| Compound | System | Theory | Remark | E_mix (reference: HfSSe and HfSTe sheets of the same type) [meV/atom] |
|---|---|---|---|---|
| ordered HfSTe0.25Se0.75 | 2D form | PET-MAD-S 1.6 (machine-learned potential) | doubtful: the cell and its end members may not have kept one structure | -1.142 |